First-principles data

AM05 gives YbPt (Pm-3m) (+2.4% biaxial strain in (111), no Poisson relaxation) a Fermi velocity averaged over the Fermi surface of 0.352 10⁵ m/s.
optB86b-vdW predicts that Ni3Ga (I4/mmm) (+1.5% uniaxial strain parallel to [110]) has a Fermi velocity averaged over the Fermi surface of 1.877 10⁵ m/s.
mBEEF predicts that NiFe (Pm-3m) (remark: doubtful) has a Fermi velocity averaged over the Fermi surface of 3.117 10⁵ m/s.
GGA-PBEsol predicts that BaZrN2 (R-3m) (biaxial ε∥ = +1.6%, (10-10) plane) has a Fermi velocity averaged over the Fermi surface of 3.032 10⁵ m/s, a ΔE vs. the undeformed cell of 7.677 meV/atom and a mean biaxial stress (tension positive) of 5.122 GPa.
DFT-LDA predicts that 3R-niobium disulfide has a Fermi velocity averaged over the Fermi surface of 2.550 10⁵ m/s.
GGA-PBEsol gives lithium peroxide (P63/mmc) (input structure: wurtzite (B4)) (remark: doubtful) a Fermi velocity averaged over the Fermi surface of 1.813 10⁵ m/s.
DFT-LDA predicts that InBi2 (P6/mmm) (remark: doubtful) has a Fermi velocity averaged over the Fermi surface of 10.24 10⁵ m/s.
r²SCAN gives L12 Cu3Au (Pm-3m) (remark: doubtful) a Fermi velocity averaged over the Fermi surface of 8.810 10⁵ m/s.
HSE gives ThPb (Pm-3m) (remark: doubtful) a Fermi velocity averaged over the Fermi surface of 3.750 10⁵ m/s.
DFT-LDA predicts that tantalum nitride (P63/mmc) (remark: doubtful) has a Fermi velocity averaged over the Fermi surface of 3.988 10⁵ m/s.
HSE predicts that D022-type trinickel aluminide has a Fermi velocity averaged over the Fermi surface of 4.494 10⁵ m/s, a Hill shear modulus of 67.96 GPa, an aggregate Young's modulus Y (VRH) of 182.5 GPa, a stiffness matrix element C11 of 276.8 GPa, a stiffness matrix element C12 of 117.8 GPa and a stiffness matrix element C13 of 183.9 GPa. As measured, Ni3Al (Pm-3m) has a Young's modulus of 200 GPa. As measured, Ni3Al (γ', Pm-3m) has a shear modulus of 77 GPa (polycrystalline average).
AM05 predicts that Au2CuP (P4/mmm) (remark: doubtful) has a Fermi velocity averaged over the Fermi surface of 6.927 10⁵ m/s.